{"formula": "Ta4RhSn", "sg": "No. 97", "xc": "MACE-MPA-0 (machine-learned potential)", "elastic modulus C44 [GPa]": 48.30, "VRH Poisson's ratio": 0.410}